Simulation summary

With DFT (PBE), we obtain for SrCaTi2O6 (Cmcm, No. 63) ((001)-plane biaxial strain: -1%) a cell length a of 7.709 angstrom, a b-axis lattice constant of 7.720 angstrom, a unit-cell parameter c of 7.872 angstrom, a ρ of 4.529 g/cc, an average nearest-neighbor distance of 2.071 angstrom and a shortest center-to-vertex distance in the O coordination polyhedron of 1.946 angstrom.
With r2SCAN meta-GGA, we obtain for SnHfSi2O8 (Imm2, No. 44) a cell length a of 6.345 angstrom, a b-axis lattice constant of 6.409 angstrom, a unit-cell parameter c of 5.933 angstrom, a ρ of 6.627 g/cc and an average nearest-neighbor distance of 1.806 angstrom.
With DFT (PBE), we obtain for Ca3Ni7C2 (P6_3/mmc, No. 194) a cell length a of 5.151 angstrom and a unit-cell parameter c of 13.90 angstrom.
Calculations on TaSi2C3 (P3m1, No. 156) ((0001)-plane biaxial strain: -1%) with DFT (PBEsol) yield a cell length a of 3.126 angstrom, a unit-cell parameter c of 8.083 angstrom, a ρ of 6.632 g/cc, an average nearest-neighbor distance of 1.919 angstrom, a shortest center-to-vertex distance in the Ta coordination polyhedron of 2.032 angstrom and a longest Ta–X distance (X = first-shell neighbor) of 2.156 angstrom.
Calculations on Ni3IrGe2Si2 (I4mm, No. 107) with DFT (PBE) yield a cell length a of 4.631 angstrom, a unit-cell parameter c of 9.810 angstrom, a ρ of 8.993 g/cc, an average nearest-neighbor distance of 2.430 angstrom, a shortest center-to-vertex distance in the Si coordination polyhedron of 2.443 angstrom and a longest Si–X distance (X = first-shell neighbor) of 2.467 angstrom.
Calculations on CeCuSnH (P-3m1, No. 164) with DFT (PBE) yield a cell length a of 4.388 angstrom, a unit-cell parameter c of 8.597 angstrom, a ρ of 7.491 g/cc and an average nearest-neighbor distance of 2.192 angstrom.
Calculations on ordered Sc0.75Al0.25N (R-3m, No. 166) with DFT (PBEsol) yield a cell length a of 3.096 angstrom, a unit-cell parameter c of 30.16 angstrom, a ρ of 4.335 g/cc and an average nearest-neighbor distance of 2.173 angstrom.
With DFT (PBEsol), we obtain for TaNbCN (P3m1, No. 156) a cell length a of 3.244 angstrom, a unit-cell parameter c of 5.851 angstrom, a ρ of 9.339 g/cc, an average nearest-neighbor distance of 2.019 angstrom, a shortest center-to-vertex distance in the Nb coordination polyhedron of 2.030 angstrom and a longest Nb–X distance (X = first-shell neighbor) of 2.094 angstrom.
Calculations on scheelite SrWO4 (I41/a) with DFT (PBE) yield a cell length a of 5.487 angstrom, a unit-cell parameter c of 12.13 angstrom, a ρ of 6.099 g/cc, an average nearest-neighbor distance of 1.934 angstrom, a shortest center-to-vertex distance in the W coordination polyhedron of 1.798 angstrom and a longest W–X distance (X = first-shell neighbor) of 1.798 angstrom. In the lab, SrWO4 (I41/a) shows a = 5.408, c = 11.932 Å (scheelite) and a density of 6.354 g/cm³ (scheelite).
Calculations on Cd2Zn3SeTe4 (R3m, No. 160) (ε_[1-100] = -0.8%, uniaxial) with DFT (PBEsol) yield a cell length a of 4.327 angstrom, a unit-cell parameter c of 53.58 angstrom, a ρ of 5.761 g/cc, an average nearest-neighbor distance of 2.629 angstrom, a shortest center-to-vertex distance in the Zn coordination polyhedron of 2.621 angstrom and a longest Zn–X distance (X = first-shell neighbor) of 2.647 angstrom.
With DFT (PBE), we obtain for ScFe4Al4Sn4 (Fmm2) a cell length a of 5.274 angstrom, a b-axis lattice constant of 12.90 angstrom and a unit-cell parameter c of 12.90 angstrom.
Calculations on Ru2CuNi (Pmmm, No. 47) ((001)-plane biaxial strain: +1.5%) with DFT (PBEsol) yield a cell length a of 2.603 angstrom, a b-axis lattice constant of 3.790 angstrom, a unit-cell parameter c of 5.013 angstrom, a ρ of 10.89 g/cc, an average nearest-neighbor distance of 2.498 angstrom and a shortest center-to-vertex distance in the Cu coordination polyhedron of 2.506 angstrom.